Computed values

* reduced-density amorphous InGaZnO4 (ρ = 4.75 g cm⁻³), O atom (neighbours Ga at 1.85 Å (which has 4 O), Zn at 2.00 Å (4 O), In at 2.11 Å (5 O)), pristine, quenched model 1, 1 eV broadening, energies calibrated against the measured ZnO peak: r²SCAN with half a core hole (remark: such values missed their lab check; a learned potential made the glass) O K-edge onset energy (σ = 0.25 Mb) 531.56 eV, normalized first moment of the O K-edge XAS spectrum over 528–548 eV 538.68 eV, O K-edge NEXAFS peak position (1st of 3) 534.0 eV, photon energy of O K-edge absorption peak 2 of 3 536.9 eV, E_peak (O K-edge absorption, peak 3 of 3) 538.7 eV